Simulation summary

Q: What does harmonic transition-state theory on rev-vdW-DF2 give for the reaction Ir(C2H4)2(acac)* → Ir(C2H4)2* + acac* on Ir(111) precovered with 11.2 Al per nm² (1.61 nm² cell, acac: acetylacetonate) (remark: this method missed its lab check on clean surfaces' barriers; the surface itself rearranges; an adsorbed state may be short-lived; the search may have missed a lower arrangement of the layer; DFT didn't follow the whole path; may be too fast, as any rise to the separated fragments isn't counted)?
A: The log10 of the forward rate constant in s⁻¹ (200 °C) is 9.9, the log10 of the forward rate constant in s⁻¹ (300 °C) is 10.5 and the log10 of the forward rate constant in s⁻¹ (400 °C) is 11.0.

Task: estimate the harmonic transition-state theory on optB88-vdW//rev-vdW-DF2 result for Al(CH3)3(a) + MoO2I2(a) → Al(CH3)3I(a) + MoO2I(a) on a Mo(111) surface (remark: the same calculation in rev-vdW-DF2 missed its lab check on barriers; a bond is so stretched that an adsorbate may be little more than its pieces; the barrier may be far too high, as the path may not begin at the reactant's lowest pose; only an estimate, as no saddle converged; further bonds break past the saddle).
Answer: log10 of the forward rate constant in s⁻¹ (200 °C, per site at unit coverages) -20.7, log10 of the forward rate constant in s⁻¹ (300 °C, per site at unit coverages) -14.9 and log10 of the forward rate constant in s⁻¹ (400 °C, per site at unit coverages) -10.8

Task: estimate the harmonic transition-state theory on RPBE//rev-vdW-DF2 result for the reaction HCOOH* → COOH* + H* on Ru(0001) precovered with 0.6 p-cymene per nm² (1.59 nm² cell, cymene: p-cymene).
Answer: log10 of the forward rate constant in s⁻¹ (200 °C) 8.6, log10 of the forward rate constant in s⁻¹ (300 °C) 9.2, log10 of the forward rate constant in s⁻¹ (400 °C) 9.7 and log10 of the backward rate constant in s⁻¹ (300 °C, per site at unit coverages) 3.1